Calculated properties

Sr2MnO3Cl in P4/nmm, (100) surface, 5.8 Å film | LDA | magnetic moment 0.57 μB per atom
hexagonal SmCuSi in P6$_3$/mmc | HSE06 | magnetic moment 1.71 μB per atom
FeNiSe4 in C2/m | LDA | magnetic moment 0.20 μB per atom
monoclinic EuGa in C2/m, (001)-oriented surface, 5.2 Å film | PBEsol | magnetic moment 3.55 μB per atom
monoclinic Mn$_2$Ni$_4$Zn$_3$ in C2/m, (110)-oriented surface, 9.9 Å film | r2SCAN | magnetic moment 1.01 μB per atom
orthorhombic Fe$_5$Co$_6$Ga in Immm | PBEsol | magnetic moment 1.93 μB per atom
hexagonal Nb$_2$CrFe$_3$ in P6$_3$/mmc | PBEsol | magnetic moment 0.28 μB per atom
orthorhombic FeNi$_5$Pt in Imm2 | PBEsol | magnetic moment 0.87 μB per atom
tetragonal NdSeF in P4/nmm, (100)-oriented surface, 4.0 Å film | PBEsol | magnetic moment 1.00 μB per atom
L21 InAg₂Tm | r²SCAN+SOC | magnetic moment 0.37 μB per atom
trigonal Sn$_2$NiF$_6$ in P-3, (10-10)-oriented surface, 15.2 Å film | HSE03 | magnetic moment 0.22 μB per atom
monoclinic Fe$_5$Sn in C2/m | HSE06 | magnetic moment 2.31 μB per atom